NiAs-type BaO (P63/mmc), -1% biaxial strain in the (10-10) plane | DFT-PBEsol | volume: 19.6 Å³ per atom
rhombohedral Ag2CuSr3As3 (R32), -2% biaxial strain in the (10-10) plane | DFT-HSE06 | volume: 23.9 Å³ per atom
monoclinic ZnMgO2 (C2/m), -1% uniaxial strain along [010] | DFT-HSE06 | calculated band gap: 4.03 eV [measured: Mg0.5Zn0.5O (alloy): band gap 4.5 eV (film)]
WSe3 (Im-3) | DFT-PBEsol | lowest optical phonon at the zone centre (negative if imaginary): 86.64 cm⁻¹
LaIrH6 (R-3m), -2.4% biaxial strain in the (11-20) plane | DFT-PBEsol | volume: 8.7 Å³ per atom
trigonal Cd3MgSeTe3 (P3m1), +0.75% uniaxial strain along [11-20] | DFT-r2SCAN | volume: 33.3 Å³ per atom
K2PbZrTe4 (P2/m) | DFT-PBEsol | elastic Debye temperature: 182.7 K
tetragonal MgCaBa (I4mm), -1% biaxial strain in the (110) plane | DFT-r2SCAN | lattice constant a: 4.169 Å | lattice constant c: 14.35 Å | density: 2.686 g/cm³ | mean distance to the nearest neighbour: 3.517 Å | shortest distance from Ba to its first shell of neighbours: 3.755 Å | longest distance from Ba to its first shell of neighbours: 4.292 Å
hexagonal RuTiSi (P-62m), on the lattice of TiCoSi | DFT-r2SCAN | mean distance to the nearest neighbour: 2.383 Å | mean distance from the Ru site to its 12 nearest neighbours: 2.623 Å
monoclinic Ge6S2Te3Se (Cm) | DFT-r2SCAN (remark: doubtful: it relaxed to a cell whose proportions differ from the given one's by over 8%) | lowest optical phonon at the zone centre (negative if imaginary): 37.20 cm⁻¹ | mean electronic relative permittivity: 20.20 | long-wavelength refractive index (mean over directions): 4.495
trigonal AlYP2 (P3m1) | DFT (LDA) (remark: doubtful) | mean electron mass: 0.55 electron masses
cubic lithium tetracyanoborate (P-43m) | B3LYP | calculated smallest direct gap: 8.484 eV